DFT results

Q: What does r2SCAN meta-GGA give for P trapped at a vacancy in Ir (iridium) (space group #225) (P coordinated by 12 Ir)?
A: The shortest phosphorus-iridium distance is 2.45 Å and the distance from P to the nearest ideal Ir lattice site (vacant) is 0.41 Å.